Calculated properties

KSc2Hf3B8O2 (R-3m) by DFT (r2SCAN) -> bulk modulus 189 GPa